An In atom (neighbours O at 2.05, 2.10, 2.15, 2.17 and 2.37 Å; nearest metal Ga at 3.03 Å; 4.1 Å from the defect) at an O vacancy holding one H (charge 0; as H on metal; the missing O was bonded to 1 In, 1 Ga and 1 Zn; nearest metals Zn at 1.7 Å, In at 2.0 Å, Ga at 2.4 Å, Ga at 3.4 Å and Ga at 3.6 Å) in amorphous InGaZnO4 generated with a cooling rate of 3 K/ps was studied in HSE06 on r²SCAN geometries (remark: not checked against measurements; a learned potential made the glass; this method's Ga and In couplings were 30 to 70% too small in two measured radicals; the isotropic part lacks core polarization; this form is never the stable one in HSE06), where its isotropic hyperfine interaction with the indium-115 nucleus equals 43.7 MHz, its smallest-magnitude principal value of the ¹¹⁵In hyperfine tensor equals 42.9 MHz, its ¹¹⁵In hyperfine interaction along the principal axis of second-strongest coupling equals 43.3 MHz and its largest-magnitude eigenvalue of the In-115 hyperfine matrix equals 44.8 MHz. The band of the Si-O stretch of O bonded to Mo and Si (mixed with the Mo-O stretch of O bonded to Mo and Si; motion of the slab's own bonds; one mode per cell) at the reacting site after the step O-H* + MoOCl4 → O-MoOCl3* + HCl on α-cristobalite SiO2(101) with 4.9 single silanols per nm² (1.6 nm² cell) was studied in r²SCAN+rVV10 (remark: such values missed their lab check in r2SCAN+rVV10; the product may have lower forms), where its harmonic vibrational frequency equals 965 1/cm.